Simulation summary

The etch step (*O)Si(CH3)3 + H2O(g) → *OH + Si(CH3)3(OH)(g) (H2O breaking the last Si-O back bond) on hydroxylated α-cristobalite SiO2(101) (4.9 OH/nm², single silanols) (simulation box with 1.63 nm² in-plane area) was studied in rev-vdW-DF2//r²SCAN+rVV10 (remark: not checked against measurements), where its energy change on adsorption of the intact reactant (negative if bound) equals -0.61 eV, its energy of the separated products relative to the separated reactants equals 0.41 eV, its energy of the adsorbed products relative to the separated reactants equals -0.47 eV and its energy required to desorb the volatile reaction product equals 0.88 eV.
Within DD-r²SCAN, a defect pair of the vacancy and a Ga substitutional in diamond cubic Si [Fd-3m, No. 227] (spin magnetic moments of 1 and 2 μB in charge states 0 and -1, respectively) (remark: the spin is unsure; such values missed their lab check) is found to have a full width at half maximum of the emission band at 0 K for electron capture at charge 0 of 0.12 eV and a luminescence band width at 0 K for capture of a hole by the defect with charge -1 of 0.09 eV.
Within HSE06 on r²SCAN geometries, an O atom (bonded to 2 Ga and 2 Zn; 3.37 Å from the defect) at interstitial H (charge -1; as a hydroxyl; nearest metals Zn at 2.4 Å, Zn at 2.4 Å, Ga at 2.7 Å, In at 3.0 Å and Zn at 3.4 Å) in low-density amorphous InGaZnO4 (5.24 g/cm³) (remark: such values missed their lab check; a learned potential made the glass; metals trap two of the electrons, and in HSE06 such forms are almost never as stable as charge +1; includes a lasting rearrangement of the glass) is found to have a nuclear quadrupole coupling constant C_Q of ¹⁷O of -3.11 MHz.
Within r2SCAN, a vacancy on the O sublattice in monoclinic HfO2 [P21/c, No. 14] (0 charge state, on the oxygen site with 4 hafnium neighbors between 2.14 and 2.25 Å) (remark: the vacancy's electrons may be shared out unevenly) is found to have a q_Bader(O) averaged over 2 atoms 2.6 Å from the defect center of -1.37 e, an O Bader charge (one atom, 2.7 Å from the defect center) of -1.36 e, a q_Bader(O) averaged over 2 atoms 2.9 Å from the defect center of -1.30 e, an O Bader charge (one atom, 3.0 Å from the defect center) of -1.30 e, an O Bader charge (one atom, 3.3 Å from the defect center) of -1.29 e and a q_Bader(O) averaged over 3 atoms 3.6 Å from the defect center of -1.33 e.
Within r²SCAN+rVV10, TiI4 adsorbed on Ru(0001), with a quarter layer of O in hcp hollows (2×2) (coverage 0.99 per nm², intact) (remark: partly dissociated, with a bond stretched by over 18%; at best metastable, as a reacted form is lower in r2SCAN+rVV10; a bond of the surface opens) is found to have a surface distortion energy of 1.79 eV, a molecular deformation energy on adsorption of 3.24 eV, an adsorbate-slab interaction energy, excluding deformation energies of -9.77 eV, a nonlocal dispersion contribution to the adsorption energy of -1.20 eV, a zero-point energy change upon adsorption (ΔZPE) of 0.02 eV and a highest-frequency harmonic mode of the adsorbate of 650 1/cm.
Within r2SCAN, a defect pair of a substitutional Mg impurity at the Al site and a substitutional F impurity at the O site in sapphire (Al2O3) (defect charge of 0) is found to have a q_Bader(O) averaged over 2 atoms 2.2 Å from the defect center of -1.66 e, an O Bader charge (one atom, 2.3 Å from the defect center) of -1.65 e, an O Bader charge (one atom, 2.4 Å from the defect center) of -1.65 e, an Al Bader charge (one atom, 2.4 Å from the defect center) of 2.50 e, an Al Bader charge (one atom, 2.6 Å from the defect center) of 2.51 e and an O Bader charge (one atom, 2.7 Å from the defect center) of -1.67 e.
Within RPBE//rev-vdW-DF2, the reaction Mo(N(CH3)2)4* → Mo(CH3NCH2)(N(CH3)2)3* + H* on Mo(110) precovered with 14.3 Si per nm² (1.75 nm² cell) is found to have an apparent activation barrier, referenced to the gas-phase reactant of 0.69 eV.
gaseous Ni(thd)2 (thd: 2,2,6,6-tetramethyl-3,5-heptanedionato) was studied in ωB97M-V//PBE0-D3(BJ) (remark: spin-contaminated; a ground state's spin is unsure), where its energy of the triplet above the singlet equals 9.7 kJ mol⁻¹.
Within HSE06, a defect pair of a vacancy on the Si sublattice and a vacancy on the C sublattice in 4H-SiC (4H polytype, charge +1, spin 3/2, on the hexagonal site of C and the hexagonal site of Si, about C3v symmetry, nucleus: C with 4 Si at 1.88 to 1.89 Å, 2.91 Å from the atom with the most spin, mean of 6 alike) (remark: a state with opposed spins is lower; not HSE06's ground state) is found to have a smallest-magnitude principal value of the ¹³C hyperfine tensor of 4.97 MHz, an intermediate-magnitude principal value of the ¹³C hyperfine tensor of 5.11 MHz, a ¹³C hyperfine principal value Azz (largest in magnitude) of 9.90 MHz and a core-polarization correction to the ¹³C Fermi-contact hyperfine coupling of -1.56 MHz.
the third transition state in the aqueous cleavage of the Si-C bond of SiF3-CH2SiH3 (a cluster model of SiC or SiCO) by water (3 further explicit waters, in pure water, associative path; at this point: Si-C breaks and H transfer) was studied in B3LYP-D4/C-PCM, where its Si-C bond distance (bond to the leaving group) equals 2.004 angstrom and its magnitude of the imaginary frequency ν‡ equals 1149 1/cm.